In3Au6BiSb2 (P1) by r2SCAN => density of states within about 0.4 eV of the Fermi energy 0.369 states/eV per atom, highest zone-center phonon frequency of the computed cell 134.8 1/cm
Nb3Mo2WB6 (C2) by MS0 => density of states within about 0.4 eV of the Fermi energy 0.346 states/eV per atom
La4Ni2Zn2BC (I4/mmm) by LDA => density of states within about 0.4 eV of the Fermi energy 0.745 states/eV per atom
Ni6Ga4AlTl (I4/mmm) by rMS-RPBEl => density of states within about 0.4 eV of the Fermi energy 0.430 states/eV per atom
ZrSnTaSe4Te2 (Cm) by r2SCAN => density of states within about 0.4 eV of the Fermi energy 0.281 states/eV per atom, polycrystalline shear modulus in the Voigt-Reuss-Hill approximation 10.83 GPa, Hill Young's modulus E_H 27.12 GPa, highest zone-center phonon frequency of the computed cell 240.6 1/cm, ν_VRH 0.252, longitudinal wave velocity of the polycrystalline aggregate 2.321 km/s
TaNb2W3 (P2/m) by rev-vdW-DF2 => density of states within about 0.4 eV of the Fermi energy 0.757 states/eV per atom
ScV3B8 (P6/mmm) by TM => density of states within about 0.4 eV of the Fermi energy 0.301 states/eV per atom
Sc2Pt2Zn (C2/m) by HISS => density of states within about 0.4 eV of the Fermi energy 0.431 states/eV per atom
TiNb3Si8 (Cm) by PBEsol => density of states within about 0.4 eV of the Fermi energy 0.433 states/eV per atom, polycrystalline shear modulus in the Voigt-Reuss-Hill approximation 92.58 GPa, Hill Young's modulus E_H 232.8 GPa, highest zone-center phonon frequency of the computed cell 443.6 1/cm, mixing energy relative to NbSi2 and TiSi2 in the Cmcm structure 4.652 meV/atom, ν_VRH 0.257
Zr4TiGa (P4/mmm) by r2SCAN+rVV10+SOC => density of states within about 0.4 eV of the Fermi energy 1.142 states/eV per atom
La5YAu4Cd2 (I4mm) by HSE06 => density of states within about 0.4 eV of the Fermi energy 0.702 states/eV per atom
Pd3Pt5In4 (P-1) by vdW-DF-cx => density of states within about 0.4 eV of the Fermi energy 0.348 states/eV per atom
Hf2ZrGa3Al6 (Fmmm) by r2SCAN+SOC => density of states within about 0.4 eV of the Fermi energy 0.287 states/eV per atom
ScAlB4 (P6/mmm), 1 + 1 superlattice by HSE06 => density of states within about 0.4 eV of the Fermi energy 0.146 states/eV per atom
La2YRh3C6 (C2) by PBEsol (remark: doubtful: it relaxed to a cell whose proportions differ from the given one's by over 8%) => density of states within about 0.4 eV of the Fermi energy 0.222 states/eV per atom, polycrystalline shear modulus in the Voigt-Reuss-Hill approximation 71.56 GPa, Hill Young's modulus E_H 185.8 GPa, highest zone-center phonon frequency of the computed cell 1414 1/cm, mixing energy relative to YRhC2 and LaRhC2 in the Amm2 structure 15.04 meV/atom, ν_VRH 0.298
Sc6CoNi3Zn2 (I4mm), +1.6% biaxial strain parallel to (001), zero out-of-plane strain by r2SCAN => density of states within about 0.4 eV of the Fermi energy 0.653 states/eV per atom, strain-induced change in total energy 6.294 meV/atom, mean in-plane stress σ_∥ (positive = tensile) 3.725 GPa
Pt9CdIn2 (P-3m1) by MS-PBEl => density of states within about 0.4 eV of the Fermi energy 0.698 states/eV per atom, mixing energy relative to Pt3In and Pt3Cd in the Pm-3m structure -1.154 meV/atom
VTaNbC3 (P-3m1) by MS-B86bl => density of states within about 0.4 eV of the Fermi energy 0.407 states/eV per atom
FeB-type titanium monoboride by r2SCAN => density of states within about 0.4 eV of the Fermi energy 0.491 states/eV per atom, polycrystalline shear modulus in the Voigt-Reuss-Hill approximation 201.0 GPa, Hill Young's modulus E_H 459.7 GPa, ν_VRH 0.143, longitudinal wave velocity of the polycrystalline aggregate 10.26 km/s, speed of sound (shear waves, polycrystal) 6.622 km/s; vs lab value: Young's modulus = 371 GPa
Ga2Al4N5P (P3m1) by AM05 => density of states within about 0.4 eV of the Fermi energy 0.070 states/eV per atom
Ir2Pd3 (C2/m) by OFR2 => density of states within about 0.4 eV of the Fermi energy 1.270 states/eV per atom
HfMoGe (Pnma), +1% biaxial strain in the (010) plane, other dimensions held by PBEsol => density of states within about 0.4 eV of the Fermi energy 0.476 states/eV per atom, strain-induced change in total energy 4.471 meV/atom, mean in-plane stress σ_∥ (positive = tensile) 4.162 GPa
Ag4CuAu3Sb4 (I-42m) by r2SCAN => density of states within about 0.4 eV of the Fermi energy 0.306 states/eV per atom
ordered PtS0.6SeTe0.4 (P3m1), at 6 GPa by r2SCAN+D3(BJ) => density of states within about 0.4 eV of the Fermi energy 0.257 states/eV per atom